{"compound": "(110)-oriented tetragonal NiRu surface", "space_group": "P4/mmm, No. 123", "system": "d_slab = 10.9 Å", "method": "r2SCAN meta-GGA", "near-Fermi-level density of states (DOS, window half-width ≈ 0.2 eV) [states/eV per atom]": 1.364}
{"compound": "AuCuFe2Bi2", "system": "(001) film, t ≈ 8 Å, outermost Bi atoms replaced with Sb", "method": "DFT (PBEsol)", "net spin moment [μ_B/atom]": 0.96}